Computed values

bare TiN(100) slab, tricarbonyl(trimethylenemethane)ruthenium adsorbed on a full inhibitor layer of 2,2,6,6-tetramethyl-3,5-heptanedione (enol) (bound by Hthd → C11H19O2* + ½ H2; 1.7 per nm²), 1.78 nm² cell, gas at 10 Pa
functional: transition-state theory on rev-vdW-DF2//r²SCAN+rVV10
remark: not checked against measurements; with estimated vibrations
log10 θ_eq of the intact molecule at 250 °C, neglecting reactions: -10.9